Simulation summary

CdZrCSe in P3m1, -2% uniaxial strain along [0001]
functional: PBE+D2
theoretical smallest direct gap: 1.118 eV